Computed values

The reaction N-H* + HfCl4 → N-HfCl3* + HCl on β-Si3N4(0001) surface terminated with 6.0 Si-H and 6.0 NH groups per nm² (A = 1.50 nm² per cell) was studied in r2SCAN+rVV10, where its length of the new Hf-N bond in the product equals 2.03 Å.